DFT results

HSE06 run on Sc5GaN6 in P-6m2 finished: calculated band gap = 2.1 eV
PBE run on GeS2, isolated sheet, biaxial in-plane strain ε = +1.6% finished: electron affinity χ = 4.6 eV
PBE run on Sc2PbZrO6 in P4/mmm finished: D_calc = 6.205 g cm⁻³, average nearest-neighbour interatomic distance = 2.153 Å, a = 3.958 Å, c-axis length = 8.276 Å, ⟨d⟩ from the Zr site to its 12 NNs = 2.626 Å
LDA run on SrSnF2I2, isolated sheet finished: average nearest-neighbour interatomic distance = 2.726 Å, thickness excluding van der Waals radii = 5.914 Å, a = 4.070 Å, ⟨d⟩ from the Sr site to its 4 NNs = 2.439 Å